According to rev-vdW-DF2, Ag in place of one Si atom 5.1 Å below the Si/Ti-terminated Ti5Si3(0001) surface (remark: this method missed its lab check on pure metals) has an Ag-for-Si substitution energy vs. solid silver and silicon of 2.79 eV.
At the rev-vdW-DF2 level, the tetragonal MoSi2(110) surface (Mo/Si-terminated) containing one Hf-on-Mo point defect 0.1 Å deep (remark: this method missed its lab check on pure metals) shows a Hf-for-Mo substitution energy vs. solid hafnium and molybdenum of -0.25 eV and a segregation energy relative to the equivalent site 4.6 Å below the surface (negative if this site is favored) of -1.17 eV.
At the RPBE on rescaled rev-vdW-DF2 geometries level, a single Rh-for-Ti substitution 0.6 Å deep in the Si/Ti-terminated C54-TiSi2(131) slab (lattice parameters a < b < c) (remark: the same calculation in rev-vdW-DF2 missed its lab check on pure metals) shows a Rh-for-Ti substitution energy vs. solid rhodium and titanium of -0.38 eV and a segregation energy relative to the equivalent site 4.6 Å below the surface (negative if this site is favored) of -0.66 eV.
According to BEEF-vdW on rescaled rev-vdW-DF2 geometries, substitutional Rh at a site 0.7 Å below the Ru(10-10) surface (remark: the same calculation in rev-vdW-DF2 missed its lab check on pure metals) has a Rh-for-Ru substitution energy vs. solid rhodium and ruthenium of -0.16 eV and a segregation energy relative to the equivalent site 4.6 Å below the surface (negative if this site is favored) of -0.11 eV.